Simulation summary

Fe1 Mo3 O6 [Pc, #7] by r2SCAN+U → crystallographic density D<sub>x</sub> 6.28 g/cm³, decomposition energy (negative if stable) 19 meV per atom
Nb2V4InSn [Amm2] by PBEsol+DMFT at 600 K with a fixed double counting, paramagnetic → DMFT spectral gap in the paramagnetic state 0.0 eV, m*/m<sub>DFT</sub> from DMFT 1.54, γ<sub>DMFT</sub> per f.u. 36.3 mJ/(mol K²), largest instantaneous local magnetic moment along one axis from DMFT 2.02 μ_B, largest long-time local moment (z component, paramagnetic DMFT) 0.54 μ_B
B1 Mn2 [P6<sub>2</sub>22, #180] by r2SCAN → modulus of elasticity in shear 183 GPa, E 429 GPa
CaMgSi [F-43m] by r2SCAN → crystallographic density D<sub>x</sub> 2.01 g/cm³, decomposition energy (negative if stable) 91 meV per atom, atomization energy per atom 3.23 eV atom⁻¹
Fe8 Mo1 Ti3 [R3m, #160] by r2SCAN → atomic volume 13.2 Å3/atom
CuMg3SbF5 [P21] by r2SCAN+rVV10 → crystallographic density D<sub>x</sub> 4.24 g/cm³, decomposition energy (negative if stable) 95 meV per atom, atomization energy per atom 4.54 eV atom⁻¹, N(E<sub>F</sub>) 0.09 per eV per atom
Pb1 Po2 Sn1 [R-3m, #166] by r2SCAN+rVV10 → crystallographic density D<sub>x</sub> 8.81 g/cm³, decomposition energy (negative if stable) 7 meV per atom, atomization energy per atom 3.10 eV atom⁻¹
BaRh2Si2 [P21/c] by r2SCAN → modulus of elasticity in shear 44 GPa, E 117 GPa
Hf3 N1 [P2<sub>1</sub>/m, #11] by r2SCAN → crystallographic density D<sub>x</sub> 13.17 g/cm³, atomization energy per atom 6.98 eV atom⁻¹, N(E<sub>F</sub>) 0.431 per eV per atom
O5 Sn3 [Immm, #71] by r2SCAN+rVV10 → formation energy -1.57 eV atom⁻¹
Ni2Mo3N6 [P63/mcm] by r2SCAN → crystallographic density D<sub>x</sub> 7.43 g/cm³, decomposition energy (negative if stable) 87 meV per atom, atomization energy per atom 5.27 eV atom⁻¹, N(E<sub>F</sub>) 0.14 per eV per atom
Fe2Ge [Pbcm], (101) surface by r2SCAN (remark: perhaps lowered by a distortion) → surface energy 1.20 J m⁻²
Fe1 Ge4 Mn2 Mo1 Sm2 [P-4m2, #115] by r2SCAN (remark: 4f moments left out) → largest atom-resolved magnetic moment 3.67 μ_B, J<sub>s</sub> 0.24 T, magnitude of the spin polarization at the Fermi level 7 %, magnetic energy difference ΔE = E<sub>other</sub> − E<sub>FM</sub> (lowest-energy other order) -107.3 meV per magnetic atom
(11-20) Mg2 O4 Si1 surface [P-3m1, #164] by r2SCAN → surface energy 1.62 J m⁻²
B1 I1 Ni3 O8 [R-3m, #166] by r2SCAN+U → largest atom-resolved magnetic moment 1.69 μ_B, J<sub>s</sub> 0.00 T, magnetic energy difference ΔE = E<sub>other</sub> − E<sub>FM</sub> (lowest-energy other order) -3 meV per magnetic atom
Ni2GaAlS5 [Pmc21] by r2SCAN+rVV10 (remark: the magnetic order is undecided) → largest atom-resolved magnetic moment 1.37 μ_B, J<sub>s</sub> 0.00 T, magnitude of the spin polarization at the Fermi level 94 %, magnetic energy difference ΔE = E<sub>other</sub> − E<sub>FM</sub> (lowest-energy other order) -87 meV per magnetic atom
Ge [P21], (010) surface by r2SCAN → surface energy 0.84 J m⁻² [experimental value: Ge (Fd-3m): surface energy 1.06 J/m² ({111} implied)]
Te5 V1 Y2 [C2/m, #12] by r2SCAN+rVV10 → atomic volume 28.3 Å3/atom
Hg1 Mn1 S2 [I-42d, #122] by HSE06 → calculated band gap 2.05 eV
InMo3F12 [P21/c] by r2SCAN → crystallographic density D<sub>x</sub> 4.58 g/cm³, decomposition energy (negative if stable) 1 meV per atom, atomization energy per atom 4.49 eV atom⁻¹
C5 Mo1 Zr4 [R-3m, #166] by r2SCAN → bulk modulus K 252 GPa
H4 Hf2 O4 Ta1 [P2<sub>1</sub>/m, #11] by r2SCAN → magnetization M 0.00 μ_B/atom
NaCl-type VH by r2SCAN → formation energy -0.20 eV atom⁻¹
CaAl2O4 [Cmcm] by r2SCAN → formation energy -3.24 eV atom⁻¹ [experimental value: CaAl2O4 (orthorhombic): formation enthalpy -2326 kJ/mol]